* SbBO3 (P2_1/c): r²SCAN heat of formation -1.9 eV/atom
* Ni3Zr4S8 (P3m1): r²SCAN mass density 4.87 g/cm^3, E_compound − E_competing phases -3 meV/atom, cohesive energy (E_coh) 5.49 eV/atom
* CsLi2Ga2Sn2 (R-3m): r²SCAN volume per atom 26 Å³ per atom
* ScNbBO (Cmcm): GGA-PBE heat of formation -1.8 eV/atom